Calculated properties

DFT (r2SCAN) predicts that tetragonal HfCdN$_2$ in I4$_1$/amd has an electron effective mass of 0.23 electron masses.
DFT (LDA) gives orthorhombic C$_7$BrF$_4$N in Pna2$_1$ (at p = 2 GPa) an electron effective mass of 2.43 electron masses.
r2SCAN+D3(BJ) gives Ga5Al3Te3Se5 in P3m1 (at 0.5 GPa) an electron effective mass of 0.48 electron masses.
DFT (r2SCAN) gives moissanite-6H (silicon carbide) (shear strain of +0.75% between the [1$\bar{1}$00] and [11$\bar{2}$0] directions) (remark: doubtful: the k-points may have missed a band edge, or a crossing of bands) an electron effective mass of 0.58 electron masses. In the lab, unstrained SiC (6H, P63mc) shows an electron mass of 0.61 m_e.
DFT (PBEsol) predicts that tetragonal HfMnCu$_2$S$_4$ in I$\bar{4}$2m (+1% isotropic strain within the (010) plane) has an electron effective mass of 0.94 electron masses.
hybrid DFT (HSE06) gives rhombohedral strontium zinc oxide in R$\bar{3}$m (+2% isotropic strain within the (10$\bar{1}$0) plane) an electron effective mass of 0.51 electron masses.
DFT (LDA) gives AlAsO4 in C2221 (-3% biaxial strain in the (001) plane, other dimensions held) an electron effective mass of 0.59 electron masses.
r2SCAN+D3(BJ) predicts that AsOFCl2 in P21/c (at 1 GPa) has an electron effective mass of 0.85 electron masses.